Computed values

According to HSE06 on r²SCAN geometries, an O atom (bonded to 3 Ga; 3.09 Å from the defect) at an O vacancy holding one H (charge -1; as H on metal; the missing O was bonded to 2 In, 1 Ga and 1 Zn; nearest metals In at 1.3 Å, In at 2.1 Å, Ga at 2.3 Å, Zn at 2.7 Å and Ga at 3.4 Å) in a-InGaZnO<sub>4</sub> (cooling rate 3 K/ps) (remark: such values missed their lab check; a learned potential made the glass; metals trap two of the electrons, and in HSE06 such forms are almost never as stable as charge +1) has a C_Q(¹⁷O) of 3.74 MHz.